K4Mg2PbSn (Amm2)
functional: DFT-r2SCAN
volume: 40 Å³ per atom

Y2ZrNiCu2Al3 (Amm2)
functional: DFT-r2SCAN
volume: 18 Å³ per atom

LiPbI3 (P2_1/m)
functional: r²SCAN+rVV10
volume: 39 Å³ per atom

RaCoIO6 (P312)
functional: DFT-r2SCAN
volume: 15 Å³ per atom

Sr2PdP3 (P21/c)
functional: DFT-r2SCAN
volume: 23 Å³ per atom

La2Pt4Ga3As (P-4m2)
functional: DFT-r2SCAN
volume: 20 Å³ per atom

NiV2(PO4)3 (P-1)
functional: r²SCAN+U
volume: 12 Å³ per atom

Pd2CrTe6 (C2/m)
functional: r²SCAN+rVV10
volume: 27 Å³ per atom

Tl4Ac3ScS8 (R-3m)
functional: r²SCAN+rVV10
volume: 29 Å³ per atom

Li2AgPaSe4 (P2/m)
functional: DFT-r2SCAN
volume: 22 Å³ per atom

ZnSn (P6_3/mmc)
functional: DFT-r2SCAN
volume: 22 Å³ per atom

MoFeP (P2_1/m)
functional: DFT-r2SCAN
volume: 12 Å³ per atom

K7NaZn2O6 (P-1)
functional: DFT-r2SCAN
volume: 19 Å³ per atom

Hf6NbAl5 (Cmmm)
functional: DFT-r2SCAN
volume: 19 Å³ per atom

Rh6InGa5 (Cmmm)
functional: DFT-r2SCAN
volume: 14 Å³ per atom

alpha-Bi2Sn2O7 (Cc)
functional: DFT-r2SCAN
volume: 14 Å³ per atom

FeGaO3 (P1)
functional: r²SCAN+U
volume: 10 Å³ per atom

AgCu2GaS4 (I-42m)
functional: DFT-r2SCAN
volume: 19 Å³ per atom

PtNb8Se20 (C2/m)
functional: r²SCAN+rVV10
volume: 23 Å³ per atom

TiNb2O6 (C2)
functional: r²SCAN+U
volume: 11 Å³ per atom

Ti4Pd5Al (Pmmm)
functional: DFT-r2SCAN
volume: 15 Å³ per atom

NiZn6 (Cmcm)
functional: DFT-r2SCAN
volume: 14 Å³ per atom

Ti2Pd4Cu3 (C2/m)
functional: DFT-r2SCAN
volume: 14 Å³ per atom

NbFeB4 (Pbam)
functional: DFT-r2SCAN
volume: 8 Å³ per atom